Crystal, Symmetry, Case, Method, N(E) within ~0.4 eV of E_F [states/eV per atom]
TiAg3Zn12 intermetallic, "P4/mmm, no. 123", "In at the Ag position (In_Ag) (site 1 of 2), 1/6 substitution", DFT (r2SCAN), 0.326